Relaxed structures from a DFT study of the reaction WCl* → W* + Cl* on Si-terminated tetragonal WSi2(112) precovered with 4.8 I per nm²

They can include metastable forms and reference structures, such as a clean host or a free molecule. Learned potentials proposed many of the starting structures, and made any amorphous part.

A slab (I6Si60W24), relaxed in rev-vdW-DF2 with the first 48 atoms held:
90
Lattice="12.8777 0 0 -3.2607 9.6582 0 0 0 25" pbc="T T F"
Si 3.079 3.092 6
Si 9.518 3.092 6
Si -0.154 6.311 6
Si 6.285 6.311 6
Si 3.051 9.531 6
Si 9.49 9.531 6
Si 5.51 2.3 6.67
Si 11.949 2.3 6.67
Si 2.276 5.519 6.67
Si 8.715 5.519 6.67
Si -0.957 8.739 6.67
Si 5.482 8.739 6.67
W 1.479 1.485 7.322
W 7.918 1.485 7.322
W 4.685 4.705 7.322
W 11.124 4.705 7.322
W 1.451 7.924 7.322
W 7.89 7.924 7.322
Si 3.887 0.671 7.973
Si 10.326 0.671 7.973
Si 0.654 3.89 7.973
Si 7.093 3.89 7.973
Si 3.86 7.109 7.973
Si 10.299 7.109 7.973
Si 3.085 3.098 8.643
Si 9.524 3.098 8.643
Si -0.148 6.317 8.643
Si 6.29 6.317 8.643
Si 3.057 9.537 8.643
Si 9.496 9.537 8.643
W 5.493 2.283 9.294
W 11.932 2.283 9.294
W 2.26 5.503 9.294
W 8.699 5.503 9.294
W -0.973 8.722 9.294
W 5.465 8.722 9.294
Si 1.462 1.468 9.946
Si 7.901 1.468 9.946
Si 4.668 4.688 9.946
Si 11.107 4.688 9.946
Si 1.435 7.907 9.946
Si 7.874 7.907 9.946
Si 3.893 0.676 10.616
Si 10.332 0.676 10.616
Si 0.66 3.896 10.616
Si 7.099 3.896 10.616
Si 3.866 7.115 10.616
Si 10.304 7.115 10.616
W 3.048 9.531 11.247
W 3.082 3.085 11.275
W 9.514 3.098 11.259
W -0.15 6.314 11.256
W 6.283 6.315 11.261
W 9.487 9.538 11.258
Si 11.95 2.301 11.873
Si 2.293 5.518 11.874
Si 8.707 5.517 11.881
Si -0.969 8.739 11.878
Si 5.479 8.752 11.873
Si 5.498 2.295 12.031
Si 1.442 1.482 12.777
Si 7.883 1.484 12.793
Si 4.684 4.692 12.784
Si 11.101 4.696 12.773
Si 1.425 7.898 12.771
Si 7.856 7.914 12.781
W 10.348 0.693 13.14
W 0.668 3.915 13.139
W 3.868 7.149 13.144
W 10.313 7.136 13.128
W 3.867 0.653 13.156
W 7.169 3.963 13.2
Si 3.034 3.142 13.894
Si 9.511 3.073 13.854
Si -0.213 6.288 13.859
Si 6.221 6.331 13.865
Si 2.988 9.543 13.86
Si 9.432 9.513 13.863
Si 11.921 2.426 14.479
Si 2.216 5.669 14.481
Si 8.707 5.711 14.482
Si -1.011 8.809 14.483
Si 5.397 8.928 14.481
Si 4.153 1.588 15.484
I 6.339 3.141 15.771
I 11.963 2.434 16.969
I 2.288 5.675 16.971
I 8.762 5.779 16.977
I -1.095 8.758 16.993
I 5.396 8.959 16.975
